Computed values

Ta5Mn4Rh(110) surface (space group P4/mmm, tetragonal), film thickness 8.5 Å
functional: DFT-PBEsol
theoretical band gap: 0.00 eV